cubic intermetallic NbMo₃ (Pm3̄n) by DFT-PBEsol -> N(E) within ~0.2 eV of EF 0.774 states/eV per atom
InGaAl2O6 (Cm), +1.5% biaxial strain in the (100) plane by SevenNet-l3i5 (machine-learned potential) -> atomic volume 11 Å³ per atom
orthorhombic Si₂CO₆ (C222) by DFT-r2SCAN -> atomic volume 12 Å³ per atom
tetragonal intermetallic Zr₂AgIn (P4mm) by DFT (LDA) -> ρ 8.386 g/cm^3, mean nearest-neighbour distance 2.941 Å, unit cell dimension a 3.501 Å, Zr-site bond length averaged over the 14 nearest neighbours 3.180 Å